First-principles data

We ran DD-PBE0 on the H_i defect in amorphous In-Ga-Sn-Zn oxide (In:Ga:Sn:Zn = 2:1:1:2) (mean over sites) (remark: a learned potential made the glass; not checked against measurements; some of its traps are shallow in r2SCAN, and may ionise in a larger cell) and found that its formation energy difference ΔEf (OH adjacent to two trapped electrons − hydride, q = -1) is -0.52 eV.
We ran HSE06 on interstitial H in amorphous Ga-Zn oxide (Ga:Zn = 1:5) (mean over sites) (remark: a learned potential made the glass; not checked against measurements; some of its traps are shallow in r2SCAN, and may ionise in a larger cell) and found that its formation energy difference ΔEf (OH adjacent to two trapped electrons − hydride, q = -1) is -0.04 eV.
When a-In-La-O (In:La = 5:1) containing an H_i defect (mean over sites) is calculated with DD-PBE0 (remark: a learned potential made the glass; not checked against measurements; some of its traps are shallow in r2SCAN, and may ionise in a larger cell), the formation energy difference ΔEf (OH adjacent to two trapped electrons − hydride, q = -1) is -0.69 eV.